DFT results

## Ge on Hf's site near the interface of monoclinic HfO2(001) on amorphous SiO2, 0.5 Å into monoclinic HfO₂ from interface 2, site bonded to 7 O
DFT-HSE06 results
remark: one site in one model; a metastable level; this method missed its lab check
E_opt(-1→0) above the valence-band top of monoclinic HfO₂: 2.60 eV
Franck-Condon shift in the final state of the -1 → 0 charge transition: 1.98 eV
mass-weighted structural difference between the equilibrium geometries in charge states 0 and -1: 5.2 amu^½ Å